Calculated properties

r²SCAN predicts that BeAl2GeO6 in P2_1 has a density of 4.52 g/cm3, an energy relative to competing phases of 11 meV per atom and a cohesive energy of 5.99 eV/atom.
r²SCAN gives CsTeClF6 in R3m a density of 3.11 g/cm3, an energy relative to competing phases of 62 meV per atom and a cohesive energy of 3.21 eV/atom.